First-principles data

We ran r2SCAN+rVV10 on the (100) monoclinic Ac2OsO6 surface (space group P21/c, #14) and found that its surface energy γ is 0.88 J/m². We ran r2SCAN+rVV10 on the (0001) rhombohedral Sr3Ga2O6 surface (space group R-3, #148) and found that its surface energy γ is 1.08 J/m².